First-principles data

r2SCAN meta-GGA predicts that rhombohedral SrOsF$_6$ (R-3m) has a largest spin moment on one atom of 1.202 μB.